Calculated properties

Ag10PtAu (space group Fmmm) / DFT-PBEsol / isotropic aggregate V$_{P}$: 3.900 km/s / v$_{t}$ (polycrystal): 1.791 km/s / Debye temperature from elastic constants: 236.1 K
Ag6Au2TeSe3 (space group R3) / DFT-PBEsol / isotropic aggregate V$_{P}$: 3.035 km/s / v$_{t}$ (polycrystal): 1.125 km/s / Debye temperature from elastic constants: 135.6 K
SrZnGa2Sn (space group Imm2) / DFT-PBEsol / isotropic aggregate V$_{P}$: 3.672 km/s / v$_{t}$ (polycrystal): 1.893 km/s / Debye temperature from elastic constants: 224.6 K
barium thallium indium antimonide Ba$_{4}$TlIn$_{3}$Sb$_{4}$ (space group Cm, monoclinic) / DFT-PBEsol / isotropic aggregate V$_{P}$: 3.097 km/s / v$_{t}$ (polycrystal): 1.761 km/s / Debye temperature from elastic constants: 175.7 K
intermetallic Y$_{2}$TiIn$_{2}$ (space group Immm, orthorhombic) / DFT-PBEsol / isotropic aggregate V$_{P}$: 4.372 km/s / v$_{t}$ (polycrystal): 2.365 km/s / Debye temperature from elastic constants: 267.9 K
WMo2Cr (space group F-43m) / DFT (LDA) / isotropic aggregate V$_{P}$: 6.136 km/s / v$_{t}$ (polycrystal): 3.220 km/s / Debye temperature from elastic constants: 443.3 K
Cu$_{2}$GaBTe$_{3}$Se (space group P1, triclinic) / DFT-PBEsol / isotropic aggregate V$_{P}$: 4.317 km/s / v$_{t}$ (polycrystal): 2.351 km/s / Debye temperature from elastic constants: 276.4 K
GaSb (space group R-3m) / DFT (r2SCAN) / isotropic aggregate V$_{P}$: 4.148 km/s / v$_{t}$ (polycrystal): 2.421 km/s / Debye temperature from elastic constants: 260.0 K [experimental value: GaSb (F-43m): longitudinal speed of sound 4.3 km/s, transverse speed of sound 2.52 km/s; GaSb (zincblende, F-43m): Debye temperature 266 K (300 K)]
barium manganese oxide Ba$_{3}$Mn$_{2}$O$_{5}$ (space group Immm, orthorhombic) / DFT-PBEsol (remark: not the ground state) / isotropic aggregate V$_{P}$: 5.212 km/s / v$_{t}$ (polycrystal): 2.906 km/s / Debye temperature from elastic constants: 383.7 K
strontium silver arsenide Sr$_{2}$AgAs (space group Fm$\bar{3}$m, cubic) / DFT-PBEsol / isotropic aggregate V$_{P}$: 3.795 km/s / v$_{t}$ (polycrystal): 2.242 km/s / Debye temperature from elastic constants: 246.7 K
Y3SnC (space group Pm-3m) / PET-OMAD-S (machine-learned potential) / isotropic aggregate V$_{P}$: 5.438 km/s / v$_{t}$ (polycrystal): 3.359 km/s / Debye temperature from elastic constants: 390.4 K
barium titanium tin selenide Ba$_{2}$TiSnSe$_{6}$ (space group Fm$\bar{3}$m, cubic) / DFT-PBEsol / isotropic aggregate V$_{P}$: 3.862 km/s / v$_{t}$ (polycrystal): 1.975 km/s / Debye temperature from elastic constants: 219.1 K
nickel palladium copper phosphide NiPd$_{2}$Cu$_{3}$P$_{6}$ (space group R$\bar{3}$, rhombohedral) / DFT-PBEsol / isotropic aggregate V$_{P}$: 5.345 km/s / v$_{t}$ (polycrystal): 2.212 km/s / Debye temperature from elastic constants: 308.2 K
Ta3Pt (space group Pm-3n) / DFT-PBEsol / isotropic aggregate V$_{P}$: 4.593 km/s / v$_{t}$ (polycrystal): 2.401 km/s / Debye temperature from elastic constants: 311.4 K
intermetallic ZrCuZn$_{2}$ (space group F$\bar{4}$3m, cubic) / PET-OMAD-S (machine-learned potential) / isotropic aggregate V$_{P}$: 4.551 km/s / v$_{t}$ (polycrystal): 2.135 km/s / Debye temperature from elastic constants: 290.6 K
Sn$_{6}$SiO$_{8}$ (space group F$\bar{4}$3m, cubic) / rVV10 / isotropic aggregate V$_{P}$: 3.715 km/s / v$_{t}$ (polycrystal): 2.050 km/s / Debye temperature from elastic constants: 254.6 K